At the rVV10 level, orthorhombic SiS2 (space group Ibam, No. 72) shows a calculated bandgap of 2.4 eV.

According to B3LYP, CeRhAs (space group Pnma) has a calculated bandgap of 0.0 eV.